| formula | space group | system | theory | result |
|---|---|---|---|---|
| strontium hexafluorotitanate (SrTiF6) | R-3m | -2.25% equibiaxial strain in (0001) | GGA-PBEsol | energy difference ΔE with respect to the unstrained lattice 6.086 meV atom⁻¹; direction-averaged in-plane stress σip (positive for tension) -3.650 GPa |
| CsRbGeCl4 | I4mm | uniaxially strained by +2% along [110], zero transverse strain | TPSSh | energy difference ΔE with respect to the unstrained lattice -0.409 meV atom⁻¹; uniaxial stress (tension positive) 0.583 GPa |
| B2NP | P-4m2 | +2% equibiaxial strain in (001) | GFN1-xTB (tight binding) | energy difference ΔE with respect to the unstrained lattice 10.14 meV atom⁻¹; direction-averaged in-plane stress σip (positive for tension) 8.874 GPa |
| Ti3Cu4 | I4/mmm | +1% equibiaxial strain in (001) | EAM (force field) | energy difference ΔE with respect to the unstrained lattice 0.572 meV atom⁻¹; direction-averaged in-plane stress σip (positive for tension) 0.731 GPa |
| ordered Ga0.5Al0.5N | Pmmn | ε_biax = -3% in the (100) plane, all other strains zero | GGA-PBEsol | energy difference ΔE with respect to the unstrained lattice 35.08 meV atom⁻¹; direction-averaged in-plane stress σip (positive for tension) -22.47 GPa |
| strontium aluminum niobate (Sr2AlNbO6) | Fm-3m | +1.6% uniaxial strain parallel to [110] | PET-OMat-S (machine-learned potential) | energy difference ΔE with respect to the unstrained lattice 2.452 meV atom⁻¹; uniaxial stress (tension positive) 3.973 GPa |
| YScAl2N4 | P2/m | +3.6% equibiaxial strain in (001) | PET-MAD-S 1.6 (machine-learned potential) | energy difference ΔE with respect to the unstrained lattice 41.41 meV atom⁻¹; direction-averaged in-plane stress σip (positive for tension) 16.34 GPa |
| Sr2HfO4 | Pbam | -1.5% equibiaxial strain in (001) | GGA-PBEsol | energy difference ΔE with respect to the unstrained lattice 5.140 meV atom⁻¹; direction-averaged in-plane stress σip (positive for tension) -3.826 GPa |
| AgLi2LaP2 | P-3m1 | -3% uniaxial strain parallel to [0001] | PET-MAD-S 1.6 (machine-learned potential) | energy difference ΔE with respect to the unstrained lattice 5.541 meV atom⁻¹; uniaxial stress (tension positive) -3.356 GPa |
| β-zinc molybdate | - | -4.5% equibiaxial strain in (100) | PET-OMat-S (machine-learned potential) | energy difference ΔE with respect to the unstrained lattice 33.73 meV atom⁻¹; direction-averaged in-plane stress σip (positive for tension) -11.01 GPa |
| AlB2N3 | I-4m2 | +1% equibiaxial strain in (001) | LDA | energy difference ΔE with respect to the unstrained lattice 2.834 meV atom⁻¹; direction-averaged in-plane stress σip (positive for tension) 6.230 GPa |
| zinc sulfide (ZnS) | R3m | +1.5% equibiaxial strain in (0001) | LDA | energy difference ΔE with respect to the unstrained lattice 4.399 meV atom⁻¹; direction-averaged in-plane stress σip (positive for tension) 2.468 GPa |